Computed values

AlGa₂PAs₂ in Pm, neutral As antisite on the Ga site (As_Ga) (site 3 of 4), 24-atom supercell, elemental reference states
functional: r2SCAN
remark: doubtful: it includes the strain energy of another functional's geometry
defect formation enthalpy ΔHf: 2.56 eV

HfTi3O8 in Pm, neutral H interstitial, 24-atom cell, from the pure elements
functional: SevenNet-l3i5 (machine-learned potential)
defect formation enthalpy ΔHf: 0.36 eV

WN in P6₃/mmc, neutral N-site vacancy (V_N), W-rich case, periodic cell with 32 atoms
functional: PBEsol
defect formation enthalpy ΔHf: 0.65 eV

YSi₂TaO₈ in I4̄, neutral O-site vacancy (V_O) (site 1 of 2), 24-atom supercell, elemental reference states
functional: AM05
remark: doubtful: it includes the strain energy of another functional's geometry
defect formation enthalpy ΔHf: 5.64 eV

Mo₃WS₈ in P6̄m2, neutral W antisite on the Mo site (W_Mo) (site 1 of 2), 48-atom supercell, elemental reference states
functional: PBEsol
remark: doubtful: it includes the strain energy of another functional's geometry
defect formation enthalpy ΔHf: 0.12 eV

In₅P₂AsSb₂ in P1, neutral In-site vacancy (V_In) (site 2 of 5), 30-atom supercell, elemental reference states
functional: r2SCAN
defect formation enthalpy ΔHf: 2.91 eV

RuZrP in P31m, neutral P antisite on the Ru site (P_Ru), 27-atom supercell, elemental reference states
functional: PBE
remark: doubtful: it includes the strain energy of another functional's geometry
defect formation enthalpy ΔHf: 1.17 eV

wurtzite CdS in P6₃mc, neutral Cd self-interstitial (Cdᵢ), Cd-rich case, periodic cell with 36 atoms
functional: r2SCAN
defect formation enthalpy ΔHf: 2.59 eV

cubic CaF₂, neutral F-site vacancy (V_F), F-rich case, periodic cell with 24 atoms
functional: PBE+rVV10L
remark: doubtful: it includes the strain energy of another functional's geometry
defect formation enthalpy ΔHf: 6.66 eV

InAl₃P₄ in P4̄3m, neutral In antisite on the Al site (In_Al), 32-atom supercell, elemental reference states
functional: PBE+D3(BJ)
remark: doubtful: it includes the strain energy of another functional's geometry
defect formation enthalpy ΔHf: 0.84 eV

zincblende SiGe, neutral Ge self-interstitial (Geᵢ), Si-rich case, periodic cell with 32 atoms
functional: r2SCAN
remark: doubtful: it includes the strain energy of another functional's geometry
defect formation enthalpy ΔHf: 4.30 eV

R8 Si in R-3, neutral Si vacancy (site 2 of 2), under -1% of biaxial strain in the (0001) plane, 32-atom cell, from the pure elements
functional: modified Tersoff (force field)
defect formation enthalpy ΔHf: -2.01 eV

Na₆AsPS₈ in P4̄, neutral Na-site vacancy (V_Na) (site 3 of 4), 32-atom supercell, elemental reference states
functional: PBEsol+D3(BJ)
remark: doubtful: it includes the strain energy of another functional's geometry
defect formation enthalpy ΔHf: 3.31 eV

AlGaInSb₂As in Pm, neutral As antisite on the Sb site (As_Sb) (site 2 of 4), 24-atom supercell, elemental reference states
functional: r2SCAN
defect formation enthalpy ΔHf: -0.46 eV

Mo₂Zr Laves phase, neutral Zr-site vacancy (V_Zr), Mo-rich case, periodic cell with 24 atoms
functional: PET-OMAD-S (machine-learned potential)
defect formation enthalpy ΔHf: 4.48 eV

Ga2BP3 in Cc, neutral B interstitial, 36-atom cell, from the pure elements
functional: LDA
remark: doubtful
defect formation enthalpy ΔHf: 3.22 eV